| compound | system | method | remark | isotropic ⁸⁹Y hyperfine coupling a [MHz] | axial ⁸⁹Y hyperfine coupling b (A∥ = a + 2b) [MHz] |
|---|---|---|---|---|---|
| bixbyite yttrium oxide | (N_O–Hf_Y) defect complex, charge +1, spin 1/2, on the Y site with 6 O at a mean 2.28 Å, about C1 symmetry, nucleus: Y with 5 O at 2.24 to 2.33 Å and 1 N at 2.40 Å, 2.4 Å from the atom with the most spin | r2SCAN on HSE06 geometries | the isotropic part lacks core polarization | 6.47 | -0.31 |